O-deficient site (V_O) with 2 H added, close to the monoclinic HfO2(001)/a-SiO2 interface (at a depth of 1.5 Å in monoclinic HfO2 from interface 1) was studied in HSE (remark: one site in one model; a metastable level; the passivant doesn't stay bonded at the defect; its depth differs with its charge; this method missed its lab check), where its (+3/+2) charge transition level above the VBM of monoclinic HfO2 equals 1.37 eV.